PBE+D3(BJ) gives AuBSe2 in #156 (ε_biax = -4.5% in the (0001) plane) a relative change in the (0001) interplanar spacing of 1.173 %. r²SCAN gives Au2In6Sn in #164 (ε_biax = -1.2% in the (0001) plane) a relative change in the (0001) interplanar spacing of 0.932 %. PBE predicts that Li2TaNbO6 in #146 (ε_biax = -1.5% in the (0001) plane) has a relative change in the (0001) interplanar spacing of 0.464 %. PBE+D3(BJ) gives 1T-hafnium diselenide in #164 (ε_biax = +1.5% in the (0001) plane) a relative change in the (0001) interplanar spacing of -0.597 %. r²SCAN+D3(BJ) predicts that Sn2SSe3 in P-3m1 (+1% biaxial strain in the (0001) plane) has a relative change in the (0001) interplanar spacing of -0.856 %. PBE predicts that GaAlAsSb in #160 (ε_biax = -1% in the (0001) plane) has a relative change in the (0001) interplanar spacing of 0.490 %. r²SCAN predicts that SnSb2Se2Te2 in #166 (ε_biax = -1.6% in the (0001) plane) has a relative change in the (0001) interplanar spacing of 2.124 %. PBE predicts that wurtzite aluminum arsenide (ε_biax = +1% in the (0001) plane) has a relative change in the (0001) interplanar spacing of -0.430 %. PBEsol gives BaFe2HfO6 in #146 (ε_biax = -1.2% in the (0001) plane) a relative change in the (0001) interplanar spacing of 1.014 %. PBEsol gives GaAlSb2 in #160 (ε_biax = -2.4% in the (0001) plane) a relative change in the (0001) interplanar spacing of 1.319 %. PBEsol predicts that Al2InGa3Sb6 in #157 (ε_biax = +2.4% in the (0001) plane) has a relative change in the (0001) interplanar spacing of -1.109 %. PBE+D3(BJ) predicts that Sb2Se2Te in #166 (ε_biax = +1% in the (0001) plane) has a relative change in the (0001) interplanar spacing of -1.139 %. PBEsol predicts that MnFe5 in #164 (ε_biax = +0.75% in the (0001) plane) has a relative change in the (0001) interplanar spacing of -0.456 %. PBE predicts that GaAlO3 in #161 (ε_biax = +0.8% in the (0001) plane) has a relative change in the (0001) interplanar spacing of -0.458 %. PBE+D3(BJ) gives VHfTaSe6 in #156 (ε_biax = +3% in the (0001) plane) a relative change in the (0001) interplanar spacing of -1.843 %. PBE+D3(BJ) gives HfTi4Se10 in #164 (ε_biax = -1.6% in the (0001) plane) a relative change in the (0001) interplanar spacing of 0.754 %. PBEsol gives wurtzite magnesium telluride (ε_biax = -1.2% in the (0001) plane) a relative change in the (0001) interplanar spacing of 1.111 %. rev-vdW-DF2 gives GeBiSbTe4 in #160 (ε_biax = -1% in the (0001) plane) a relative change in the (0001) interplanar spacing of 1.085 %. PBEsol predicts that InAlN2 in #156 (ε_biax = -0.5% in the (0001) plane) has a relative change in the (0001) interplanar spacing of 0.289 %. PBE predicts that CdZn4S4Te in #160 (ε_biax = +1% in the (0001) plane) has a relative change in the (0001) interplanar spacing of -0.610 %. PBE predicts that Ru5Pt in #187 (ε_biax = -0.75% in the (0001) plane) has a relative change in the (0001) interplanar spacing of 0.499 %. PBE gives LaAgO2 in P-6m2 (-4.5% biaxial strain in the (0001) plane) a relative change in the (0001) interplanar spacing of 3.326 %. PBEsol predicts that CdSnSb2 in #160 (ε_biax = -3% in the (0001) plane) has a relative change in the (0001) interplanar spacing of 2.668 %. PBE gives HfTiBN in #160 (ε_biax = -0.5% in the (0001) plane) a relative change in the (0001) interplanar spacing of 0.332 %.